* hexagonal LiTaSe2 (P6_3/mmc, No. 194), on the lattice of LiTaS2: SevenNet-0 (machine-learned potential) lowest zone-centre optic mode frequency (negative when imaginary) 44.93 1/cm
* rhombohedral MgB2GeO6 (R-3, No. 148): MACE-MPA-0 (machine-learned potential) lowest zone-centre optic mode frequency (negative when imaginary) 247.3 1/cm
* tetragonal TiCoCu (P4/nmm, No. 129): EAM (force field) (remark: doubtful: it relaxed to a cell whose proportions differ from the given one's by over 8%) lowest zone-centre optic mode frequency (negative when imaginary) 120.6 1/cm
* rhombohedral In4BP5 (R3m, No. 160): PET-OMAD-S (machine-learned potential) lowest zone-centre optic mode frequency (negative when imaginary) 39.33 1/cm
* monoclinic C10H6B2F4N4 (C2/m, No. 12), at 4 GPa: HSE06+D3(BJ) lowest zone-centre optic mode frequency (negative when imaginary) 91.36 1/cm
* tetragonal ordered Hg0.2Zn0.8S (I-4, No. 82): PET-OMat-S+D3(BJ) (machine-learned potential) lowest zone-centre optic mode frequency (negative when imaginary) 56.56 1/cm
* tetragonal HfRh4In2Si (P4/mmm, No. 123): MACE-MPA-0 (machine-learned potential) lowest zone-centre optic mode frequency (negative when imaginary) 70.92 1/cm
* orthorhombic Ti3Pt2Cu2Al (Pmm2, No. 25): EAM (force field) lowest zone-centre optic mode frequency (negative when imaginary) -39.02 1/cm
* orthorhombic WMoRuIr5 (Pmm2, No. 25): PET-OMAD-S (machine-learned potential) lowest zone-centre optic mode frequency (negative when imaginary) 109.2 1/cm
* Fe3CoPt4Ni4 (Pmm2): EAM (force field) lowest zone-centre optic mode frequency (negative when imaginary) 66.81 1/cm
* PbZnSe2 (P4/mmm): PET-OMat-S (machine-learned potential) lowest zone-centre optic mode frequency (negative when imaginary) -103.5 1/cm
* rhombohedral Ti2Ni5 (R-3m, No. 166): MACE-MPA-0 (machine-learned potential) lowest zone-centre optic mode frequency (negative when imaginary) 52.99 1/cm
* rhombohedral CB4Cl6O (R3m, No. 160), at 0.5 GPa: r2SCAN+D3(BJ) lowest zone-centre optic mode frequency (negative when imaginary) 36.84 1/cm
* C6H10Cl4N4Pd (P-1): rVV10 lowest zone-centre optic mode frequency (negative when imaginary) 40.99 1/cm
* tetragonal InAu2Sb (P4/mmm, No. 123): SevenNet-l3i5 (machine-learned potential) lowest zone-centre optic mode frequency (negative when imaginary) 14.29 1/cm
* hexagonal ordered Nb0.5Ta0.5Ir3 (P-6m2, No. 187): PET-OMAD-S (machine-learned potential) lowest zone-centre optic mode frequency (negative when imaginary) 99.64 1/cm
* hexagonal Hf6CoTe2 (P-62m, No. 189): PBEsol lowest zone-centre optic mode frequency (negative when imaginary) 79.67 1/cm
* tetragonal Mg3PtAg2 (P4/mmm, No. 123): PBEsol lowest zone-centre optic mode frequency (negative when imaginary) 79.12 1/cm, reflectance at 589 nm 72.22 %, n at 589 nm 1.515, Im(ñ) at 589 nm 3.935, n at 193 nm 0.851, Im(ñ) at 193 nm 1.292
* rhombohedral TiInF6 (R-3m, No. 166): SevenNet-l3i5 (machine-learned potential) lowest zone-centre optic mode frequency (negative when imaginary) -99.76 1/cm
* CaPbSeO6 (P312): PBEsol lowest zone-centre optic mode frequency (negative when imaginary) 73.43 1/cm, mean clamped-ion dielectric constant 4.344, static refractive index n(0) averaged over directions 2.084
* tetragonal SnHgSe2 (P4/mmm, No. 123): PBEsol lowest zone-centre optic mode frequency (negative when imaginary) 31.82 1/cm
* tetragonal CO2 (P4_2/mnm, No. 136): LDA lowest zone-centre optic mode frequency (negative when imaginary) 119.3 1/cm
* orthorhombic TaTiPt10 (Pmmm, No. 47): SevenNet-0 (machine-learned potential) lowest zone-centre optic mode frequency (negative when imaginary) 20.40 1/cm
* rhombohedral Sc4Ir3 (R-3m, No. 166): PET-OMat-S (machine-learned potential) lowest zone-centre optic mode frequency (negative when imaginary) 82.83 1/cm